Calculated properties

We ran revTPSS on MgGaB2C2 in Pmm2 (in the unit cell of MgAlB2C2) and found that its density of states within about 0.2 eV of the Fermi level is 0.174 states/eV per atom.
When H2PbFe2As2O10 in C2/m is calculated with LAK, the net magnetic moment is 0.59 μB/atom.
We ran LDA on Mn2CoNi in Fm-3m (external pressure of 6 GPa) and found that its density of states within about 0.2 eV of the Fermi level is 1.524 states/eV per atom, its spin polarisation near the Fermi level is 8.00 % and its largest spin moment on one atom is 2.751 μB.
We ran r²SCAN on Co7Si4 in P-6m2 (NM calculation) (remark: doubtful: the average over energy may be far from the value at the Fermi level itself, and can even change the other way) and found that its density of states within about 0.4 eV of the Fermi level is 0.989 states/eV per atom.
When InScO3 in P63/mmc (in the unit cell of InGaO3) is calculated with PBE, the theoretical band gap is 3.04 eV.
When ZnTe in F-43m (+2.4% biaxial strain in the (001) plane) is calculated with PBE, the theoretical smallest direct gap is 0.858 eV. When unstrained ZnTe (zincblende, F-43m) is measured, the band gap is 2.3 eV.
We ran LDA on Li3PSeS3 in Amm2 (remark: doubtful: it includes the strain energy of another functional's geometry) and found that its energy relative to the Cm order is 2.517 meV/atom.
We ran PBEsol on cubic PZO and found that its theoretical smallest direct gap is 2.371 eV.
We ran GFN1-xTB (tight binding) on Ge2Si3 in C2/m (-2% biaxial strain in the (001) plane) and found that its volume is 22.3 Å³/atom.
When Mo3Sb7 in Im-3m (+1.5% uniaxial strain along [111], other dimensions held) is calculated with r²SCAN, the mean distance to the nearest neighbour is 2.817 Å, the shortest distance from Sb to its first shell of neighbours is 2.802 Å and the longest distance from Sb to its first shell of neighbours is 3.116 Å.
We ran PBE on potassium tetrafluoropalladate(II) in I4/mmm and found that its density of states within about 0.2 eV of the Fermi level is 0.245 states/eV per atom.
We ran EAM (force field) on WPb2 in P6222 ((0001) in-plane biaxial strain of +2%) and found that its energy relative to the unstrained cell is 11.26 meV/atom and its mean in-plane stress, positive in tension is 3.345 GPa.